Computed values

Within PBEsol, Sr2Mn4SiGe3 (#38) (remark: doubtful: it relaxed to a cell whose proportions differ from the given one's by over 8%) is found to have a mixing energy relative to SrMn2Ge2 and SrMn2Si2 in the I4/mmm structure of -1.623 meV atom⁻¹, a Poisson's ratio (Voigt–Reuss–Hill average) of 0.210, an isotropic aggregate VP of 5.071 km s⁻¹, an aggregate shear-wave velocity VS of 3.073 km s⁻¹ and a θD from elastic constants of 387.4 K.